First-principles data

gas-phase reaction cyclo[CH2CH2CH2CH2CH2] → cyclo[CH2CH2CH2CH2CH] + H by optB88-vdW//PBE0-D3(BJ) -> ΔH_r(T = 298 K) 390.3 kJ mol⁻¹
gas-phase reaction GeH3(NMe2) → GeH4 + MeN=CH2 by PBE0-D3(BJ) (remark: not checked against measurements) -> 298 K reaction enthalpy 97.0 kJ mol⁻¹, ΔS(298 K, 1 bar) for the reaction 141 J/(mol K)
gas-phase formation of W(NH2NH)Cl4 and HCl from WCl5 and N2H4 by protonolysis by PBE0-D3(BJ)//ωB97X-D3(BJ) (remark: the same calculation in ωB97M-V missed its lab check on transition metals' reaction enthalpies; strong spin-orbit coupling is left out) -> ΔH_r(T = 298 K) -48.2 kJ mol⁻¹
the gas-phase reaction RuF5 → RuF4 + F by RPBE//PBE0-D3(BJ) (remark: not checked against measurements) -> ΔH_r(T = 298 K) 288.4 kJ mol⁻¹
gas-phase reaction Ga(NEt2)3 + NH3 → Ga(NH2)(NEt2)2 + HNEt2 by r2SCAN-D4//PBE0-D3(BJ) (remark: not checked against measurements) -> 298 K reaction enthalpy -4.0 kJ mol⁻¹
gas-phase reaction SiCl(CH3)3 + C6H5OH → Si(CH3)3(OC6H5) + HCl, second reactant: a molecular model of a phenolic hydroxyl; surface modeled: an oxidised carbon mask, or a resist by PW6B95-D3(BJ)//ωB97X-D3(BJ) (remark: not checked against measurements) -> ΔH_r(T = 298 K) 8.4 kJ mol⁻¹
formation of Rh(CH2CHCH2)(C2H5)I(CO)2 from Rh(CH2CHCH2)(CO)2 and CH3CH2I by gas-phase oxidative addition by ωB97M-V//ωB97X-D3(BJ) (remark: this method missed its lab check on transition metals' reaction enthalpies) -> ΔH_r(T = 298 K) -20.4 kJ mol⁻¹, reaction free energy ΔG at 100 °C and 1 bar 48.8 kJ mol⁻¹, reaction free energy ΔG at 200 °C and 1 bar 67.6 kJ mol⁻¹, reaction free energy ΔG at 300 °C and 1 bar 86.2 kJ mol⁻¹, reaction free energy ΔG at 400 °C and 1 bar 104.7 kJ mol⁻¹
reaction of NbI5 with SiH4 to form Nb(SiH3)I4 and HI in the gas phase by ωB97M-V//ωB97X-D3(BJ) (remark: not checked against measurements) -> ΔH_r(T = 298 K) 67.1 kJ mol⁻¹, reaction free energy ΔG at 100 °C and 1 bar 61.0 kJ mol⁻¹, reaction free energy ΔG at 200 °C and 1 bar 59.0 kJ mol⁻¹, reaction free energy ΔG at 300 °C and 1 bar 56.9 kJ mol⁻¹, reaction free energy ΔG at 400 °C and 1 bar 54.5 kJ mol⁻¹